Mo3Al (#223), free-standing (111) nanofilm (thickness 0.46 nm), thickness 7 atomic layers, two Al-terminated surfaces, T = 300 K, I ∥ [10-1]; RPBE on rescaled r2SCAN geometries (remark: not checked against measurements); ballistic conductance per width: 2.48 G₀/nm; ballistic conductance per cross-sectional area: 0.410 ×10¹⁵ S/m²; ratio to the bulk's ballistic conductance per area: 0.838; ratio to the bulk's conductivity (at the same constant relaxation time): 0.309
bare W(110), reaction HfCl4 → HfCl3* + Cl* at a full inhibitor layer of 3-hexyne (bound by hexyne → C6H9* + ½ H2; 3.4 per nm²), less one molecule per cell,, 1.48 nm² cell; rev-vdW-DF2//r2SCAN+rVV10 (remark: not checked against measurements); reaction energy (from the separated reactants to the adsorbed products): -1.74 eV
an isolated pair of neutral He and Mo atoms, lowest electronic state found, relative to the separate atoms; scalar-relativistic LDA (remark: not checked against measurements); interaction energy (2.2 Å apart): 0.221 eV; interaction energy (2.4 Å apart): 0.120 eV; interaction energy (2.6 Å apart): 0.061 eV; interaction energy (2.8 Å apart): 0.027 eV; interaction energy (3 Å apart): 0.007 eV
hydroxylated α-cristobalite SiO2(101) (single silanols, 4.9 OH/nm²), gain peak (mostly the O-H stretch of hydrogen-bonded OH bonded to Si; the higher in wavenumber of 2 such) in the infrared difference spectrum (after less before, reacting groups only, field normal to the surface, 20 cm-1 line width) of the step O-SiH2I* + H2O → O-SiH2(OH)* + HI (earlier: SiH2I2 binds at O-H and loses I as HI), supercell cross-section 1.6 nm²; r2SCAN+rVV10 (remark: such values missed their lab check in r2SCAN+rVV10; the product may have lower forms); harmonic wavenumber: 3611 cm-1
PtAl (P213), jump of one host Al atom into a neighboring Al vacancy, 3.02 Å jump with fractional vector -0.19, 0.31, 0.5; r2SCAN + a wind-force scattering model (remark: this method missed its lab check; its sign is often wrong in transition metals); electron-wind coefficient K, the wind's effective charge times the resistivity (negative if pushed along the electron flow) (current along the jump): -32 μΩ cm
MgO (magnesium oxide) (#225), Au_Mg, charge state +1, 2 unpaired electrons, free-carrier scattering neglected; r2SCAN + T-matrix and Boltzmann transport (remark: this method missed its lab check on dopants that give free carriers; the defect's scattering is probably a little low; leaves out scattering by the defect's spin or reorientation); lattice thermal conductivity at 300 K (1e17 defects/cm³): 53.7 W/(m K); lattice thermal conductivity at 300 K (1e18 defects/cm³): 53.3 W/(m K); lattice thermal conductivity at 300 K (1e19 defects/cm³): 50.2 W/(m K); lattice thermal conductivity at 300 K (1e20 defects/cm³): 37.1 W/(m K); lattice thermal conductivity at 300 K (1e21 defects/cm³): 14.6 W/(m K)
O vacancy with added 2 F near the interface of SiO2 on the polar faces of GaN, depth 0.7 Å in a-SiO2 from interface 1 with the Ga face (0001) of GaN; r2SCAN (remark: one site in one model; not checked against measurements); binding energy (positive if bound) relative to 2 separate atoms of interstitial F 4.2 Å into the amorphous SiO2 (Fermi level at the VBM of GaN): 4.24 eV; binding energy (positive if bound) relative to 2 separate atoms of interstitial F 4.2 Å into the amorphous SiO2 (Fermi level at mid-gap of GaN): 5.27 eV; binding energy (positive if bound) relative to 2 separate atoms of interstitial F 4.2 Å into the amorphous SiO2 (Fermi level at the CBM of GaN): 2.91 eV
bare copper(111), reaction [C5HF6O2]* + Ru(tmm)(CO)3 → [C5HF6O2]Ru(tmm)(CO)2* + CO (Ru(tmm)(CO)3 = tricarbonyl(trimethylenemethane)ruthenium) at a full inhibitor layer of hexafluoroacetylacetone (enol) (bound by Hhfac → C5HO2F6* + ½ H2; 2.7 per nm²), 1.48 nm² surface unit cell, gas-phase pressure of 10 Pa; transition-state theory on optB88-vdW//r2SCAN+rVV10 (remark: not checked against measurements; an unconfirmed saddle; with estimated vibrations); Arrhenius activation energy of the reaction from the adsorbed state (250 °C): 2.19 eV; log10 of the rate constant of the reaction from the adsorbed state in s⁻¹ (250 °C): -8.1; log10 of the reverse rate constant in s⁻¹ (250 °C): 8.3; log10 of the reaction probability per collision (250 °C): -21.7
dimer-reconstructed Si(100)-(2×1) surface with each dimer atom capped by one H, etch step (*Ge)2(*GeH)SiH + HCl(g) → (*Ge)2SiHCl + *GeH2 (HCl breaking the Si-Ge dimer bond; Ge in place of three of the site's Si neighbours), 1.18 nm^2 surface supercell; ωB97M-V//r2SCAN+rVV10 (remark: not checked against measurements); adsorption energy before reaction (negative if bound): -0.15 eV; reaction energy (from the separated reactants to the product): -0.89 eV
Al3Ta ALD (thermal, substrate: Al-terminated Al3Ta(110), pulse 1: Ta(CH3)3Cl2, pulse 2: Al(N(CH3)2)3, pulse 3: H2), doses: 10 Pa for 2 s then 100 Pa for 10 s then 100 Pa for 10 s, with 5 s purges; a mean-field microkinetic model on r2SCAN+rVV10//rev-vdW-DF2 (worse than guessing on published processes) (remark: this model missed its lab check; growth from the precursor alone may be false; the model has no sink for the precursor's carbon, so any that stays limits growth; saturation is unsure, as dense layers rebuild the surface; no growth of Al3Ta, with solid TaC favoured; that may be false, as this functional puts deposition too far uphill; not yet steady); net Al growth per cycle (200 °C): 0.070 atoms/nm²; net Ta growth per cycle (200 °C): 0.014 atoms/nm²
monoanion [CrF4(H2O)2]⁻ in water solution, spin-3/2 octahedral complex; B3LYP-D4/C-PCM with no outer waters; highest harmonic wavenumber: 3818 cm-1
N dangling-bond defect (Ga2Al back-bonded) in the near-interface region of the Al2O3/Al0.25Ga0.75N(0001) stack, 1.1 Å into the Al0.25Ga0.75N from interface 2, the N face, (000-1), of Al0.25Ga0.75N against Al2O3, total charge 0, reaction: N• + H2 → N-H + H; RPBE (remark: one path at one site in one model; a doubtful saddle; no saddle lies above both ends; not checked against measurements); energy of the transition state relative to the neutral dangling bond alone and H2 in the gas: 1.27 eV